Simulation summary

optB88-vdW predicts that HfVW₂ [Cmmm] has a density of states within about 0.2 eV of the Fermi level of 1.005 states/eV per atom and a mean Fermi velocity of 4.100 10⁵ m/s.